Calculated properties

We ran PBE+D3(BJ) on a free-standing 2D crystal of W3NbSe2Te6 [#6] (1 layer) and found that its formation energy is -0.18 eV per atom.